DFT results

| Compound | Case | Functional | Quadrupole coupling eQVzz/h of ⁶⁹Ga [MHz] | Net spin on the atom (in its Voronoi cell) [electrons] |
|---|---|---|---|---|
| GaN | tungsten atom occupying a gallium lattice site (W_Ga), charge +2, spin 1/2, about Cs symmetry, nucleus: Ga with 4 N at 1.93 to 2.03 Å, 3.28 Å from the atom with the most spin | r2SCAN on HSE06 geometries | 23.2 | 0.017 |